Simulation summary

Compound & Space group & Case & Theory & Remark & Formation energy [eV per atom] \\
\hline
Mo₂Se₃Te & P2/m & two-dimensional structure, 1-layer-thick film & LDA & doubtful: it includes the strain energy of another functional's geometry & -0.57 \\